Simulation summary

YRhPdSi2 (I-4m2)
functional: r2SCAN
PDOS(E_F) of yttrium 4d orbitals per eV per atom of Y: 0.66
PDOS(E_F) of rhodium 4d orbitals per eV per atom of Rh: 0.75
PDOS(E_F) of palladium 4d orbitals per eV per atom of Pd: 0.38
PDOS(E_F) of silicon 3p orbitals per eV per atom of Si: 0.34